Calculated properties

compound, symmetry, case, method, remark, result
C, Fd-3m, "Be on C's site next to Mg on C's site, charge -1, spin 1/2, about Cs symmetry, nucleus: C with 4 C at 1.50 to 1.55 Å, 1.5 Å from the atom with the most spin, mean of 2 alike", hybrid DFT (HSE06), -, principal ¹³C hyperfine value (smallest in size) -8.73 MHz; principal ¹³C hyperfine value (middle in size) -14.6 MHz; principal ¹³C hyperfine value (largest in size) -15.6 MHz; core-polarization part of the isotropic ¹³C hyperfine coupling 0.43 MHz
reaction MoH2Cp2* → MoHCp2* + H* on Mo(321) precovered with 1.8 (Cp) per nm², -, slab cell with a surface area of 1.67 nm², r2SCAN+rVV10//rev-vdW-DF2, "the same calculation in rev-vdW-DF2 missed its lab check on clean surfaces' barriers; an adsorbate's ring lies on the surface, and has nearly left its metal; an adsorbed state may be short-lived; it may split as it lands", activation barrier from the adsorbed reactant 0.01 eV